Formula & Space group & Case & Functional & Result \\
\hline
C26H16O2 & P21/c, no. 14 & under 1.5 GPa pressure & HSE06+D3 & longest distance from H to its first shell of neighbours 1.083 Å; change in volume -9.896 % \\
C4H5BrN2O & P-1 & at 2 GPa & r²SCAN+D3(BJ) & longest distance from H to its first shell of neighbours 1.091 Å; change in volume -11.38 % \\
C34H26 & P-1, no. 2 & under 1.5 GPa pressure & rVV10 & longest distance from H to its first shell of neighbours 1.093 Å; change in volume -8.509 % \\
C10H6Cl2AuI4N2 & P-1, no. 2 & biaxial ε∥ = -1%, (001) plane & r²SCAN+D3(BJ) & longest distance from H to its first shell of neighbours 1.082 Å; strain normal to the (001) plane 1.792 % \\
C26H10F2N4S2 & P-1 & at 3 GPa & HSE06+D3 & longest distance from H to its first shell of neighbours 1.081 Å; change in volume -14.40 % \\
C10H12N2O8S2 & P-1, no. 2 & under 2 GPa pressure & r²SCAN+D3(BJ) & longest distance from H to its first shell of neighbours 1.080 Å; change in volume -8.821 % \\
CsH5P2O8 & P-1, no. 2 & biaxial ε∥ = +1.5%, (100) plane & DFT (r2SCAN) & longest distance from H to its first shell of neighbours 1.054 Å \\
C14H6Mn2O6 & P-1 & at 1.5 GPa & HSE06+D3 & longest distance from H to its first shell of neighbours 1.077 Å; change in volume -9.751 % \\